BEEF-vdW predicts that Ti3PdPt2In3 [P-6] has a formation energy from the elements of -0.5 eV per atom.

HISS gives the InSnSb(11-20) surface [P6_3mc] (4.2 Å film) a theoretical band gap E_g of 0.0 eV.

HSE gives neutral Hg_Cd (site 2 of 5) in MgCd5HgTe7 [P1] (28-atom cell, from the pure elements) a formation energy E_f of 0.7 eV.

GGA-PBEsol predicts that AuAsTe [C2/m] has a cell volume per atom of 24 Å3/atom.